Simulation summary

Q: What does HSE06 give for Nb on Ga's site in wurtzite GaN (space group P63mc) (charge +1, spin 1/2, about C1 symmetry, nucleus: Ga with 4 N at 1.93 to 1.98 Å, 3.16 Å from the atom with the most spin)?
A: The ⁶⁹Ga quadrupole coupling constant is 15.5 MHz, the η is 0.63, the ∫(ρ↑ − ρ↓) dV over the atom's Voronoi cell is 0.008 electrons, the s-projected spin magnetization within the atom's PAW sphere is 0.004 electrons, the site-projected net spin of p character (PAW sphere) is 0.004 electrons and the d-projected spin magnetization within the atom's PAW sphere is 0.001 electrons.